crystal & case & theory & remark & result \\
\hline
(101) surface of α-cristobalite SiO2 with 4.9 Q³ silanols per nm² & reaction O-AlMe(OH)* + H2O → O-Al(OH)2* + CH4 (co-reactant's ligand exchange; following O-H* + AlMe3 → O-AlMe2* + CH4 and then O-AlMe2* + H2O → O-AlMe(OH)* + CH4; the grafted Al is bonded to one O and one OH of the surface), 1.63 nm² surface cell & HSE06-D3(BJ)//r2SCAN+rVV10 & - & calculated E_LUMO − E_HOMO of the thin slab before the step (surface states counted) 6.41 eV; highest occupied level of the slab relative to the vacuum level before the reaction -7.71 eV; energy of the slab's lowest unoccupied state relative to the vacuum level before reaction -1.29 eV; calculated thin-slab band gap including surface states at the transition state 6.63 eV; calculated band gap of the thin slab after the reaction step (surface states included, any gas-phase product removed) 7.18 eV; slab HOMO energy vs. vacuum after reaction (any gas-phase product removed) -8.49 eV \\
H-terminated Si(110) (one H per surface Si atom) & etch step (*Si)(*SiH)SiF2 + F2(g) → (*SiH)SiF3 + *SiF (F2 breaking the Si-Si back bond; once the site has reacted with 1 HF), 1.25 nm² supercell & HSE06-D3(BJ)//r2SCAN+rVV10 & its k-points omit Γ, so the gap may be too wide & calculated thin-slab energy gap before the reaction step, taking surface states into account 2.49 eV; highest occupied level of the slab relative to the vacuum level before reaction -5.75 eV; slab LUMO energy vs. vacuum before the reaction step -3.26 eV; calculated band gap E_g of the thin slab after reaction (surface states included, any gas-phase product removed) 2.52 eV; slab HOMO energy vs. vacuum after reaction, with any gas-phase product removed -6.12 eV; slab LUMO energy vs. vacuum after reaction, with any gas-phase product removed -3.60 eV \\